Simulation summary

[ωB97M-V with measured sublimation enthalpies] reaction 1/2 [RhCl3]2(g) + 3/4 Si2H6(g) → Rh(s) + 3/2 SiCl2(g) + 9/4 H2(g) (remark: this method missed its lab check): reaction enthalpy at 298 K = -2.95 eV